DFT results

Calculations on a substitutional nitrogen impurity at the oxygen site (N_O) in bixbyite In2O3 [Ia-3] (net spin 0 μB at charge +1 and 1 μB at charge 0) with HSE06 hybrid DFT (remark: one charge is never the lowest (negative U); a lower electronic state was found; one vibration describes it poorly; the host also self-traps holes; such barriers missed their lab check, and real ones can be far lower) yield a classical thermal barrier for hole capture from the 1D configuration-coordinate model, starting charge state 0 of 0.19 eV.

With r2SCAN meta-GGA, we obtain for Ni migration by the vacancy mechanism in NbSi2 [P6222] (on Nb's site, paired with a vacancy of Nb) (remark: this method missed its lab check; an upper bound) a diffusion activation energy at constant vacancy concentration of 4.33 eV.

With r2SCAN meta-GGA, we obtain for an isolated [110] nanowire with a diameter of 0.79 nm, made of OsSi [Pm-3m] (16 atoms per repeat, as Os8Si8) (remark: magnetic here, unlike the bulk, perhaps spuriously) an average relaxation-induced bond strain with respect to the ideal as-cut geometry of -2.1 % and a maximum internuclear distance across the wire of 6.5 Å.

With HSE06 on r2SCAN geometries, we obtain for a Ga atom (bonded to 4 O; 3.65 Å from the defect) at an O vacancy (charge +2; the missing O was bonded to 2 Ga; nearest metals Ga at 2.7 Å, Ga at 2.7 Å, Ga at 2.9 Å, Ga at 2.9 Å and Ga at 3.4 Å) in amorphous In-Ga oxide (In:Ga = 1:5) (remark: such values missed their lab check; a learned potential made the glass; includes a lasting rearrangement of the glass) a C_Q(⁷¹Ga) of -12.3 MHz.